First-principles data

At the DFT-HSE06 level, near-interfacial V_O defect containing 2 added H atoms, m-HfO2(001) on a-SiO2 (1.5 Å into the monoclinic HfO2 from interface 1) (remark: one site in one model; not checked against measurements) shows a binding energy (positive if bound) relative to 2 separate atoms of interstitial H 4.7 Å into the monoclinic HfO2 (Fermi level at mid-gap of monoclinic HfO2) of 1.97 eV and a binding energy (positive if bound) relative to 2 separate atoms of interstitial H 4.7 Å into the monoclinic HfO2 (Fermi level at the CBM of monoclinic HfO2) of 1.40 eV.